Q: What does r2SCAN+D3(BJ) give for Cd₂SnSiO₆ (space group R3, rhombohedral) (remark: doubtful: it includes the strain energy of another functional's geometry)?
A: The mixing energy relative to CdSnO₃ and CdSiO₃ in the R32 structure is -17.68 meV atom⁻¹.